DFT results

[PET-OMat-S (machine-learned potential)] VPt4Si5 [No. 156], (0001) plane strained biaxially by +1.6%: strain energy = 6.483 meV per atom, average in-plane stress (σxx + σyy)/2 (tensile > 0) = 3.823 GPa
[PET-OMat-S (machine-learned potential)] D03 triiron aluminide, uniaxial strain ∥ [110]: +1.5%, transverse dimensions constant: strain energy = 2.138 meV per atom, uniaxial stress (tension positive) = 3.807 GPa
[DFT-PBEsol] OsRuRh8 [No. 10], (100) plane strained biaxially by -1%: strain energy = 5.773 meV per atom, average in-plane stress (σxx + σyy)/2 (tensile > 0) = -7.129 GPa
[MACE-MPA-0 (machine-learned potential)] Ge2Bi2Te5 [No. 8], (100) plane strained biaxially by +0.8%: strain energy = 0.880 meV per atom, average in-plane stress (σxx + σyy)/2 (tensile > 0) = 0.512 GPa
[MACE-MPA-0 (machine-learned potential)] Y2CuAgSe4 [No. 6], under biaxial strain of +2.4% in the (001) plane, other dimensions fixed: strain energy = 11.23 meV per atom, average in-plane stress (σxx + σyy)/2 (tensile > 0) = 2.777 GPa
[GFN1-xTB (tight binding)] Ga4NAs3 [Cm], +2.25% shear strain between [010] and [100]: strain energy = 0.841 meV per atom, shear stress τ = 0.577 GPa
[DFT-PBEsol] NiGe2 [Cmce], -2% biaxial strain in the (010) plane (remark: doubtful): strain energy = 9.019 meV per atom
[DFT-r2SCAN] Ta5Nb2 [No. 139], (001) plane strained biaxially by -1.5%: strain energy = 7.001 meV per atom, average in-plane stress (σxx + σyy)/2 (tensile > 0) = -4.218 GPa
[SevenNet-l3i5 (machine-learned potential)] TiMoCo6 [P-6m2], -3% biaxial strain in the (0001) plane: strain energy = 25.66 meV per atom, average in-plane stress (σxx + σyy)/2 (tensile > 0) = -12.58 GPa
[DFT-PBEsol] InAl3N4 [Pm], +3% biaxial strain in the (001) plane, other dimensions held: strain energy = 25.84 meV per atom, average in-plane stress (σxx + σyy)/2 (tensile > 0) = 11.37 GPa
[DFT-r2SCAN] Cs2Li2RhO4 [No. 71], (001) plane strained biaxially by +3% (remark: doubtful: two programs disagree under PBEsol): strain energy = 11.67 meV per atom
[MACE-MPA-0 (machine-learned potential)] Na2Hg2CaBi2 [R-3m], -2% biaxial strain in the (0001) plane: strain energy = 2.415 meV per atom, average in-plane stress (σxx + σyy)/2 (tensile > 0) = -0.605 GPa
[SevenNet-l3i5 (machine-learned potential)] UPdSb2 [No. 129], (001) plane strained biaxially by +2%: strain energy = 5.252 meV per atom, average in-plane stress (σxx + σyy)/2 (tensile > 0) = 1.797 GPa
[PET-OMat-S (machine-learned potential)] Nb (niobium), shear strain of +1.8% between the [110] and [001] directions: strain energy = -0.132 meV per atom, shear stress τ = -0.128 GPa
[r2SCAN+D3(BJ)] TlInCl6 [No. 5], (001) plane strained biaxially by -1.2%: strain energy = 1.645 meV per atom, average in-plane stress (σxx + σyy)/2 (tensile > 0) = -0.647 GPa
[EAM (force field)] TiCo5 [No. 216], (001) plane strained biaxially by +2.25%: strain energy = 7.634 meV per atom, average in-plane stress (σxx + σyy)/2 (tensile > 0) = 4.210 GPa
[MACE-MPA-0+D3(BJ) (machine-learned potential)] FeGa3 [P42/mnm], +1.5% uniaxial strain along [100]: strain energy = 1.445 meV per atom, uniaxial stress (tension positive) = 2.047 GPa
[SevenNet-l3i5+D3(BJ) (machine-learned potential)] ScBi3Sb2Te9 [No. 156], -0.5% axial strain in the [11-20] direction: strain energy = 0.085 meV per atom, uniaxial stress (tension positive) = -0.175 GPa
[DFT-PBEsol] vysotskite (PdS) [P42/m], +2.4% uniaxial strain along [100], other dimensions held: strain energy = 5.123 meV per atom, uniaxial stress (tension positive) = 4.120 GPa
[DFT-r2SCAN] CdHgS2 [R3m], +0.75% biaxial strain in the (10-10) plane: strain energy = 0.667 meV per atom, average in-plane stress (σxx + σyy)/2 (tensile > 0) = 0.556 GPa
[BEEF-vdW] Tl2Ni3Se4 [No. 69], shear strain of +2.4% between the [010] and [100] directions: strain energy = 0.492 meV per atom, shear stress τ = 0.277 GPa
[DFT-r2SCAN] ordered In0.25Al0.75As0.125P0.125Sb0.75 [No. 8], (001) plane strained biaxially by -1.5%: strain energy = 5.085 meV per atom, average in-plane stress (σxx + σyy)/2 (tensile > 0) = -1.925 GPa
[DFT-r2SCAN] Mg2GeSiO6 [Cc], +1.2% uniaxial strain along [001]: strain energy = 0.901 meV per atom, uniaxial stress (tension positive) = 2.558 GPa
[PET-MAD-S 1.6 (machine-learned potential)] ilmenite CdSnO3 [R-3], -1.2% uniaxial strain along [1-100]: strain energy = 1.019 meV per atom, uniaxial stress (tension positive) = -2.103 GPa
[PET-OMat-S+D3(BJ) (machine-learned potential)] AgSbS2 (silver antimony sulfide) [No. 62], under biaxial strain of +1% in the (010) plane, other dimensions fixed: strain energy = 1.410 meV per atom, average in-plane stress (σxx + σyy)/2 (tensile > 0) = 0.936 GPa
[PET-MAD-S 1.6+D3(BJ) (machine-learned potential)] ordered In0.5Al0.5Cl3 [No. 5], +1% axial strain in the [100] direction: strain energy = 0.379 meV per atom, uniaxial stress (tension positive) = 0.500 GPa
[PET-OMAD-S (machine-learned potential)] ordered Sr0.5Ca0.5F2 [No. 123], (001) plane strained biaxially by -1%: strain energy = 1.416 meV per atom, average in-plane stress (σxx + σyy)/2 (tensile > 0) = -1.581 GPa
[MEAM (force field)] MnFeCoNi [R3m], +3% biaxial strain in the (0001) plane: strain energy = 17.96 meV per atom, average in-plane stress (σxx + σyy)/2 (tensile > 0) = 7.814 GPa
[SevenNet-l3i5 (machine-learned potential)] CuV3O8 [C2/m], -1% biaxial strain in the (010) plane: strain energy = 0.531 meV per atom, average in-plane stress (σxx + σyy)/2 (tensile > 0) = -0.695 GPa
[PET-OMAD-S (machine-learned potential)] MgCd3Se3Te [Pmm2], -1% biaxial strain in the (001) plane: strain energy = 1.517 meV per atom, average in-plane stress (σxx + σyy)/2 (tensile > 0) = -1.064 GPa
[PET-OMat-S (machine-learned potential)] MnO2 (manganese dioxide) [No. 58], (001) plane strained biaxially by +0.5%: strain energy = 0.501 meV per atom, average in-plane stress (σxx + σyy)/2 (tensile > 0) = 1.623 GPa
[PET-MAD-S 1.6 (machine-learned potential)] La2SbSe [No. 227], (001) plane strained biaxially by +2.4%: strain energy = 16.25 meV per atom, average in-plane stress (σxx + σyy)/2 (tensile > 0) = 3.248 GPa